Computed values

Q: What does SOGGA give for a Cs1 S2 Sc1(11-20) slab (P63/mmc, hexagonal) (film 9.6 angstroms in thickness)?
A: The ionization energy is 3.8 eV.

Task: estimate the r2SCAN result for the (001) surface of WAlO4 (P21/c) (10.0 Å film).
Answer: γ_surf 1.4 J m-2

Task: estimate the HSE06 result for a Ce2 Pb1 Pd2(100) slab (P4/mbm, tetragonal) (film 11.7 angstroms in thickness).
Answer: electronic DOS in a window of about ±0.2 eV centered on the Fermi energy 0.946 states/eV per atom

Q: What does PBEsol give for In substituting for Au (site 4 of 4) in Ca2Au8Sn (P-1) (1 in 24)?
A: The electronic DOS in a window of about ±0.4 eV centered on the Fermi energy is 0.344 states/eV per atom.

Q: What does PBEsol give for a substitutional phosphorus impurity at the oxygen site (site 1 of 4) in strontium orthogermanate (Sr2GeO4) (P21/c, monoclinic) (1/16 substitution)?
A: The substitution energy E_sub is 5.7 eV.

Experiment gives CdS0.8Te0.2 (alloy) an optical gap of 2.0 eV (film, direct allowed transition, Tauc plot).
Task: estimate the r²SCAN+D4 result for a substitutional antimony impurity at the tellurium site in ordered CdS0.8Te0.2 (I-4m2, tetragonal) (1/5 substitution).
Answer: calculated width of the largest electronic gap close to E_F 0.552 eV and calculated HOMO-LUMO gap 0.000 eV

Q: What does r²SCAN+SOC give for a neutral hydrogen interstitial in Ga1 Sr1 Y1 (P4/nmm, tetragonal) (24-atom supercell) (remark: doubtful: the cells may differ in a second way, such as a distortion that only some of them made, so their differences needn't come from the stated change)?
A: The electronic DOS in a window of about ±0.4 eV centered on the Fermi energy is 0.450 states/eV per atom.

Task: estimate the PBEsol result for the (001) surface of EuPtGe (P213) (9.7 Å film) (remark: doubtful: the cells may differ in a second way, such as a distortion that only some of them made, so their differences needn't come from the stated change).
Answer: γ_surf 1.2 J m-2

Q: What does HSE06 give for an Ir2 Pd1 Y4(10-11) slab (R-3m, rhombohedral) (film 8.2 angstroms in thickness) (remark: doubtful: it includes the strain energy of another functional's geometry)?
A: The γ_surf is 1.4 J m-2.

Task: estimate the LDA result for Cu3 La2 O6 Y1 (C2/m, monoclinic) (remark: doubtful).
Answer: effective mass of electrons 0.64 m0

Task: estimate the r²SCAN+rVV10 result for a neutral manganese-on-sulfur antisite in manganese(II) fluorosulfate (MnS2O6F2) (P-3, trigonal) (33-atom supercell).
Answer: total spin moment m_s of the cell 16 Bohr magnetons and largest atomic spin magnetic moment 4.036 Bohr magnetons

Task: estimate the r2SCAN result for Ag1 In4 Rh5 (P4/mmm, tetragonal).
Answer: E_f -0.4 eV/atom

Q: What does mBEEF give for a substitutional rhenium impurity at the titanium site in titanium dioxide-II (Pbcn, orthorhombic) (1/8 substitution)?
A: The total spin moment m_s of the cell is 3 Bohr magnetons and the largest atomic spin magnetic moment is 2.255 Bohr magnetons.

Q: What does HSE06+D3 give for a sheet of PdSnSe4 (C2/m) (4 layers)?
A: The calculated band gap E_g is 0.8 eV.

Q: What does r²SCAN+SOC give for ordered Hf0.5Zr0.5TiAs (I4mm, tetragonal)?
A: The electronic DOS in a window of about ±0.4 eV centered on the Fermi energy is 0.531 states/eV per atom.

Q: What does HSE06 give for a neutral Al-on-Sc antisite in Sc3AgAl3Ge2 (P31m) (27-atom cell)?
A: The electronic DOS in a window of about ±0.4 eV centered on the Fermi energy is 0.374 states/eV per atom.

Task: estimate the PBEsol result for an ordered Zr0.5Ti0.5Sb(001) slab (P21, monoclinic) (film 11.0 angstroms in thickness).
Answer: γ_surf 1.6 J m-2

Q: What does r2SCAN give for Pb substituting for Sc (site 2 of 2) in Sc4In2AlN7 (C2/m) (1 in 8)?
A: The substitution energy E_sub is 7.6 eV.

Task: estimate the HSE12s result for a (001) film of Fe2Pd8Au (about 12 Å thick (on the ordered crystal's own axes)).
Answer: magnetic moment 0.8 μ_B/atom

Task: estimate the HSE06 result for a Bi1 Pt1 Se1(001) slab (P213, cubic) (film 6.4 angstroms in thickness) (remark: doubtful: this k-mesh is coarse for a metal).
Answer: EA 4.2 eV

Task: estimate the optB88-vdW result for C3 Mo6 N5 Nb2 (P3m1, trigonal).
Answer: electronic DOS in a window of about ±0.4 eV centered on the Fermi energy 0.340 states/eV per atom

Q: What does MACE-MPA-0 (machine-learned potential) give for RhIn2 (I4/mcm)?
A: The polycrystalline shear modulus in the Voigt-Reuss-Hill approximation is 40.29 GPa, the Young's modulus (Voigt–Reuss–Hill average) is 101.9 GPa, the stiffness matrix element C11 is 117.3 GPa, the stiffness matrix element C12 is 69.67 GPa, the stiffness matrix element C13 is 35.16 GPa and the stiffness matrix element C33 is 134.3 GPa.

Q: What does GFN1-xTB (tight binding) give for AgCu2I4 (I-4)?
A: The electronic DOS in a window of about ±0.4 eV centered on the Fermi energy is 1.460 states/eV per atom.

Task: estimate the HSE06 result for Ba1 H1 Mg1 P1 (P3m1, trigonal).
Answer: cell volume per atom 21 Å³ per atom